DFT results

At the DD-PBE0 on HSE06 geometries level, Ni on B's site in BN in F-43m (charge +1, spin 1, about Cs symmetry, nucleus: Ni with 4 N at 1.77 Å, part of the defect and with the most spin) (remark: transition-metal guests' couplings missed their lab check; the orbital term is left out, and may be large) shows an axial ⁶¹Ni hyperfine coupling b (A∥ = a + 2b) of 29.0 MHz.